Computed values

Ge2 Nd1 Y1 (space group Pmn21, orthorhombic) by r²SCAN → crystal density 6.57 g/cm^3, signed distance to the hull of all other phases (positive above) 6 meV atom⁻¹, total density of states (TDOS) at EF 0.46 per eV per atom